Calculated properties

- CsLaP4O12 (P21), (001) surface, ending in O (out of PO) over P (out of PO) and O, from the bulk band edges: DFT (r2SCAN) VBM depth below vacuum 8.53 eV
- YAgSe2 (001) (P-421m), 2 Se termination above Y, from the bulk band edges: hybrid DFT (HSE06) VBM depth below vacuum 5.41 eV
- spinel cobalt chromite (110), a half layer of O termination above a half layer of Cr, a half layer of O and CoCrO2, from the bulk band edges: r2SCAN+U VBM depth below vacuum 5.98 eV
- Ca6ZrSe8 (100) (Fm-3m), Se termination above Ca4Se2, from the bulk band edges: hybrid DFT (HSE06) VBM depth below vacuum 5.36 eV
- SrNdCuS3 (100) (Pnma), S termination above Nd and S, from the bulk band edges: DFT (r2SCAN) (remark: 4f levels left out) VBM depth below vacuum 5.17 eV
- AgBS2 (102) (I-42d), S termination above Ag2B2S2, from the bulk band edges: DFT (r2SCAN) VBM depth below vacuum 5.80 eV
- PdHfF6 (100) (Fm-3m), F termination above PdHfF4, from the bulk band edges: hybrid DFT (HSE06) VBM depth below vacuum 9.79 eV
- Ba3SrO4 (201) (Cmmm), Ba3SrO4 termination above Ba3SrO4, from the bulk band edges: DFT (r2SCAN) VBM depth below vacuum 3.32 eV
- Cu2FeSiS4 (120) (Pmn21), CuS termination above FeS and CuS, from the bulk band edges: DFT (r2SCAN) VBM depth below vacuum 5.10 eV
- α-BaZn2As2 (101), As termination above Zn, from the bulk band edges: DFT (r2SCAN) VBM depth below vacuum 4.16 eV
- HfSiO4 (I41/amd), (100) surface, ending in O over HfSiO2, from the bulk band edges: DFT (r2SCAN) VBM depth below vacuum 8.29 eV
- ferrous hydroxychloride (11-1) (C2/m), O2H2 termination above 2 Fe, from the bulk band edges: hybrid DFT (HSE06) VBM depth below vacuum 5.08 eV